First-principles data

At the LAK level, SrMgCr$_{2}$O$_{8}$ [I$\bar{4}$m2] shows a theoretical band gap E$_{g}$ of 2.41 eV.
According to DFT-PBEsol, Fe$_{5}$Pt$_{4}$Ni [Pmmm] (biaxial ε$_{∥}$ = +3.6%, (001) plane) has a volume per atom of 13.6 Å³/atom.
At the AM05 level, Cr$_{4}$BC [I422] (biaxial ε$_{∥}$ = -0.8%, (001) plane) shows a DOS within ~0.2 eV of E$_{F}$ of 0.841 states/eV per atom.
At the HSEsol level, C$_{24}$H$_{14}$N$_{2}$O$_{2}$Te$_{2}$ [P2$_{1}$/c] (remark: doubtful) shows a reciprocal of the direction-averaged inverse hole effective mass of 4.279 m₀.